First-principles data

At the PET-OMat-S (machine-learned potential) level, substitutional Br on the C site (site 1 of 2) in W2C (ditungsten carbide) in No. 162 (1 in 9) shows a ΔE_sub of 6.9 eV.
At the r2SCAN level, substitutional Cu on the Al site in fluorite-type purple plague (1 in 32) (remark: doubtful) shows a ΔE_sub of 1.1 eV.
At the PBEsol level, substitutional Cd on the Re site in ReSTe in No. 216 (1 in 16) (remark: doubtful) shows a ΔE_sub of 2.2 eV.
At the PBEsol level, substitutional C on the B site in Mg2B in No. 12 (1 in 18) shows a ΔE_sub of 0.7 eV.